Simulation summary

DFT-LDA run on BaAgO2 (space group Cmcm) (remark: doubtful: it includes the strain energy of another functional's geometry) finished: formation energy per atom = -1.65 eV/atom
WC run on V2RhGa (space group P4/mmm) (remark: doubtful: it includes the strain energy of another functional's geometry) finished: formation energy per atom = -0.34 eV/atom
vdW-DF3-opt1 run on TaNbSi (space group Fmmm) finished: formation energy per atom = -0.55 eV/atom
r2SCAN meta-GGA run on TiRhGe (space group P63/mmc) finished: formation energy per atom = -0.78 eV/atom
r2SCAN+D3(BJ) run on Hf3STe3Se2 (space group P1, triclinic) finished: formation energy per atom = -1.31 eV/atom
r2SCAN+D4 run on Si4Se7S (space group P3m1, trigonal) finished: formation energy per atom = -0.42 eV/atom
rSCAN run on HfFe5S6 (space group P-31m, trigonal) (remark: not the ground state; doubtful: it includes the strain energy of another functional's geometry) finished: formation energy per atom = -0.48 eV/atom
DFT-LDA run on VHfTaC3 (space group Imm2, orthorhombic) finished: formation energy per atom = -0.68 eV/atom
DFT (PBEsol) run on TiNb2Si6 (space group C222, orthorhombic) finished: formation energy per atom = -0.67 eV/atom
HSE06 hybrid DFT run on Hf3C2N (space group P-3m1, trigonal) finished: formation energy per atom = -1.37 eV/atom
vdW-DF3-opt1 run on Bi4Se4I3Cl (space group Cm) (remark: doubtful: it includes the strain energy of another functional's geometry) finished: formation energy per atom = -0.62 eV/atom
r2SCAN+SOC run on Na2KPS4 (space group I-42m, tetragonal) finished: formation energy per atom = -1.11 eV/atom
r2SCAN+D3(BJ) run on Al2PbBr6 (space group R3, rhombohedral) finished: formation energy per atom = -1.24 eV/atom
SevenNet-0 (machine-learned potential) run on KCdAs (space group P4/nmm) finished: formation energy per atom = -0.45 eV/atom
HSE06 hybrid DFT run on TiNb2Mo3 (space group Cmm2, orthorhombic) finished: formation energy per atom = -0.01 eV/atom
DFT (PBEsol) run on Cs2RhClBr5 (space group I4mm, tetragonal) finished: formation energy per atom = -1.20 eV/atom
HSE06 hybrid DFT run on In3GaSb4 (space group P-43m) (remark: doubtful: it includes the strain energy of another functional's geometry) finished: formation energy per atom = -0.22 eV/atom
r2SCAN meta-GGA run on ScSbCo2O6 (space group R3, rhombohedral) (remark: not the ground state) finished: formation energy per atom = -1.98 eV/atom
HSE06 hybrid DFT run on NbNi4Al5 (space group P4/mmm, tetragonal) finished: formation energy per atom = -0.67 eV/atom
PET-OMAD-S (machine-learned potential) run on PtPdAgMg (space group Pmmm, orthorhombic) finished: formation energy per atom = -0.43 eV/atom
DFT (PBEsol) run on Sc6YInO12 (space group R-3) finished: formation energy per atom = -3.33 eV/atom
r2SCAN meta-GGA run on Al3Si2N3O4 (space group I-4m2, tetragonal) finished: formation energy per atom = -1.39 eV/atom
HSE06 hybrid DFT run on GaAlB2Sb4 (space group Pmm2) finished: formation energy per atom = 0.20 eV/atom
MACE-MPA-0 (machine-learned potential) run on Li2InGaS4 (space group I-4) finished: formation energy per atom = -1.00 eV/atom